VMo₃B₄ (Cmc2₁), Cmc21 order with 50% unlike pairs | DFT (LDA) | average DOS within approximately ±0.4 eV of the Fermi level: 0.532 states/eV per atom
NiAs-type BeTe | DFT (LDA) | average DOS within approximately ±0.2 eV of the Fermi level: 0.163 states/eV per atom | average vF: 5.338 10⁵ m/s